CCSD(T)//ωB97X-D3(BJ) run on the gas-phase dissociative electron attachment e⁻ + AlMe2(tBu) → AlMe2 + tBu⁻ (remark: not checked against measurements) finished: 0 K thermochemical limit for the reaction = 3.03 eV
ωB97M-V//ωB97X-D3(BJ) run on the gas-phase ion-pair formation e⁻ + HfCpBr3 → HfCpBr2⁺ + Br⁻ + e⁻ (remark: not checked against measurements) finished: 0 K thermochemical limit for the reaction = 7.72 eV
r2SCAN-D4//ωB97X-D3(BJ) run on electron-impact ion-pair formation from gas-phase VOBr giving VO⁺ and Br⁻ (remark: not checked against measurements) finished: 0 K thermochemical limit for the reaction = 7.96 eV
r2SCAN-D4//ωB97X-D3(BJ) run on electron-impact ion-pair formation from gas-phase NbCl₅ giving NbCl₄⁺ and Cl⁻ (remark: not checked against measurements) finished: 0 K thermochemical limit for the reaction = 7.13 eV
r2SCAN-D4//ωB97X-D3(BJ) run on gas-phase ion-pair formation e⁻ + AlMe(NMe2) → Al(NMe2)⁺ + CH3⁻ + e⁻ (remark: not checked against measurements) finished: 0 K thermochemical limit for the reaction = 9.60 eV
PBE0-D3(BJ)//ωB97X-D3(BJ) run on dissociative electron attachment to gas-phase SeS₂ yielding SeS⁻ + S (remark: not checked against measurements) finished: 0 K thermochemical limit for the reaction = 0.64 eV
PBE0-D3(BJ)//ωB97X-D3(BJ) run on gas-phase dissociative electron attachment e⁻ + InMeCl → InMe⁻ + Cl (remark: not checked against measurements) finished: 0 K thermochemical limit for the reaction = 2.62 eV
CCSD(T)//ωB97X-D3(BJ) run on gas-phase EI fragmentation pathway CHI₃ + e⁻ → CI₃ + H⁺ + 2e⁻ finished: 0 K thermochemical limit for the reaction = 17.45 eV